compound  symmetry  case  functional  remark  result
α-cristobalite SiO2(101) slab with 4.9 single Si–OH groups per square nanometer of surface  -  reaction O-SiH2I* + OH → O-SiHI* + H2O (hydrogen abstraction by a radical; following O-H* + SiH2I2 → O-SiH2I* + HI; the grafted Si is bonded to one O of the surface), simulation cell of area 1.63 nm²  transition-state theory on HSE06-D3(BJ)//r2SCAN+rVV10 with a ωB97M-V cluster correction  not checked against measurements; a lower path may exist; depends by tenths of an eV on whether the radical is hydrogen-bonded; depends on whether the radical takes a hydrogen bond; the saddle may be that of another motion  lg(r/s⁻¹) per vacant site for reaction from the gas phase at 200 °C and 1 Torr 5.0; lg(r/s⁻¹) per vacant site for reaction from the gas phase at 300 °C and 1 Torr 4.8; lg(r/s⁻¹) per vacant site for reaction from the gas phase at 400 °C and 1 Torr 4.7; base-10 log of the elementary-step rate constant, in s⁻¹, from the adsorbed initial state at 100 °C 11.0; base-10 log of the elementary-step rate constant, in s⁻¹, from the adsorbed initial state at 200 °C 11.5; base-10 log of the elementary-step rate constant, in s⁻¹, from the adsorbed initial state at 300 °C 11.8
aminated monoclinic HfO2(001), with 3.8 bridging NH2 and 3.8 bridging OH per nm²  -  C atom (bonded to 3 F and C; one of 2 alike) of intact adsorbed hexafluoroacetylacetone (enol), coverage 0.95 per nm²  r2SCAN ΔSCF on r2SCAN+rVV10 geometries  not checked against measurements; the surface is metastable, as it has a lower form; at best metastable, as a reacted form is lower; a bond of the surface opens  core-level C 1s binding-energy shift relative to C bonded to 3 F and C in gaseous Hhfac, a mean over 2 such atoms -2.55 eV; initial-state part of the C 1s shift (relative to C bonded to 3 F and C in gaseous Hhfac, a mean over 2 such atoms) -1.36 eV; final-state (screening) part of the C 1s shift (relative to C bonded to 3 F and C in gaseous Hhfac, a mean over 2 such atoms) -1.19 eV
gas-phase reaction [AlH2Me]2 → 2 AlH2Me  -  -  a collision-limit estimate on CCSD(T)//PBE0-D3(BJ)  not checked against measurements  log10 k∞ (s⁻¹), upper bound, 200 °C 2.9; log10 k∞ (s⁻¹), upper bound, 300 °C 5.6; log10 k∞ (s⁻¹), upper bound, 400 °C 7.6
theta-Al2O3  -  Hf–Si defect pair (Hf_Al–Si_Al), charge +1, spin 1/2, on the Al site with 4 O at a mean 1.77 Å and the Al site with 6 O at a mean 1.93 Å, about Cs symmetry, nucleus: Hf with 6 O at 2.03 to 2.25 Å, part of the defect and with the most spin  DD-PBE0 on HSE06 geometries  hardly checked against measurements for such a metal; this charge is never the stable one; the orbital term is left out, and may be large; the isotropic part lacks core polarization  ¹⁷⁷Hf Fermi contact hyperfine interaction 229 MHz; dipolar ¹⁷⁷Hf hyperfine coupling constant T (A∥ = a_iso + 2T) -11.3 MHz
polar orthorhombic (Pca21) HfO2 with La on 6.25% of the cation sites and W on 3.12% of the cation sites  -  stress-free, one quasi-random Hf29La2WO64 cell, single domain, axis 1 the long one and 3 along the polarization as counted from fluorite  r²SCAN  not checked against measurements  C11 312 GPa; C22 384 GPa; C33 378 GPa; C23 127 GPa; C13 94 GPa; C12 123 GPa
mixed H/Cl-terminated Ge(111), made from the one-H-per-top-Ge-atom surface by replacing 0.8 H per nm² with Cl  -  removal of one surface atom as GeCl(g), cell area 1.25 nm²  RPBE//r2SCAN+rVV10  not checked against measurements; an upper bound  energy required for removal at the least strongly held site found, any ligands being taken from the surface 3.47 eV
Si(110):H (1 H per top Si)  -  etch step (*Si)(*SiH)2SiH → the surface without it + SiH2(g) (SiH2 leaving, with its neighbour's H), in-plane cell area of 1.25 nm²  r2SCAN+rVV10  a structure isn't fully relaxed; the saddle covers only part of the step  Si-H distance at the transition state (a bond that the reaction forms) 1.59 Å; scissile Si–H bond length in the transition structure 2.43 Å; Si-Si distance at the transition state (a bond that the reaction breaks, shortest of 3) 2.35 Å; Si-Si distance at the transition state (a bond that the reaction breaks, longest of 3) 2.57 Å; lower limit of the transition-state imaginary vibrational frequency 637 1/cm
zinc-blende ZnSe  #216  C dopant on a Zn site (C_Zn), charge q = 0, n_def = 1×10²⁰ cm⁻³  PBEsol (partly with r2SCAN force constants) + T-matrix and Boltzmann transport  the same calculation in r2SCAN missed its lab check; from a small supercell, whose images affect the defect strongly  thermal conductivity (lattice part, 200 K) 14.4 W/m-K; thermal conductivity (lattice part, 400 K) 8.25 W/m-K; thermal conductivity (lattice part, 600 K) 5.66 W/m-K
the reaction Ir(acac)3* → Ir(CH3C(O)CC(CH3)O)(acac)2* + H* on Ir(211) precovered with 5.5 O per nm²  -  1.82 nm² cell, acac: acetylacetonate  harmonic transition-state theory on optB88-vdW//rev-vdW-DF2  the same calculation in rev-vdW-DF2 missed its lab check on clean surfaces' barriers; the layer rearranges into a higher form than its reference, and a lower one may exist; the search may have missed a lower arrangement of the layer; may be too fast, as any rise to the separated fragments isn't counted  decadic logarithm of the forward rate coefficient in s⁻¹ at 200 °C 1.5; decadic logarithm of the forward rate coefficient in s⁻¹ at 300 °C 3.6; decadic logarithm of the forward rate coefficient in s⁻¹ at 400 °C 5.0
a bilayer of α-In2Se3-type Al2Se3 (fourfold side down) sliding from AbBcA BaAcB to AbBcA CbBaC stacking  -  sites lettered from the bottom, anions in capitals  r2SCAN+rVV10  not checked against measurements  lone α-In2Se3-type Al2Se3 layer potential step magnitude on this lattice 1.949 V
2H-AlN  -  S–Zn defect pair (S_N–Zn_Al), charge +1, spin 1/2, about Cs symmetry, nucleus: Al with 4 N at 1.89 Å, 2.87 Å from the atom with the most spin  r2SCAN on HSE06 geometries  the isotropic part lacks core polarization  isotropic hyperfine parameter a for ²⁷Al 4.99 MHz; ²⁷Al anisotropic hyperfine constant b (A∥ = a + 2b) 0.36 MHz
gaseous SiH2F2  -  name: difluorosilane  binary-encounter-Bethe (BEB) theory on G0W0 levels//ωB97X-D3(BJ)  not checked against measurements  200 eV total electron ionisation (EI) cross-section 4.76 Å²; 500 eV total electron ionisation (EI) cross-section 3.03 Å²; 1000 eV total electron ionisation (EI) cross-section 1.90 Å²
interstitial O near the interface of amorphous HfO2 on amorphous SiO2  -  3.4 Å into the amorphous HfO2 from interface 2, bonded to 2 O at charge +2, bonded to 4 Hf at charge -2, Fermi level at the VBM of amorphous HfO2, against O2 molecules  HISS  one site in one model; includes a wider rearrangement of the stack; the defect moves or rebonds away from this site; not checked against measurements  defect formation energy in charge state -2 6.25 eV
Cu2O(111) (clean surface)  -  etch step HBr(g) → Br (on 1 Cu) + H (on 1 O), with the surface's Cu-Cu formed, and Cu-Cu parted (HBr splitting its H-Br bond, starting over Cu and O), in-plane cell area of 1.24 nm²  rev-vdW-DF2//r2SCAN+rVV10  not checked against measurements; the surface is metastable, as it has a lower form  energy of reaction (infinitely separated reactants to product) -1.85 eV
beta-Ga2O3  C2/m  N on O's site, threefold (two tetrahedral Ga neighbors) O site, charge +1, N relaxed off the site  r2SCAN + T-matrix  not checked against measurements; the defect's scattering is probably a little low; a charged defect's resonance can depend on the cell's size  frequency of the lowest phonon-scattering resonance, sharp or broad, determined from scattering phase shifts 4.1 THz
bilayer of GaSe-type GaInTe2 (Te-Ga-In-Te from the bottom) midway between AbbA BaaB and AbbA CbbC stacking  -  stacking order: bottom → top, anions: uppercase  HSE06-D3(BJ) on r2SCAN+rVV10 geometries  not checked against measurements; sensitive to the layer spacing, which this method didn't relax  relative energy with respect to AbbA BaaB stacking 29.62 meV per unit cell